- Zn8S4Se3Te (Pmm2, No. 25): r2SCAN+SOC calculated largest eigenvalue gap in the neighborhood of the Fermi level 1.331 eV, calculated E_LUMO − E_HOMO 1.331 eV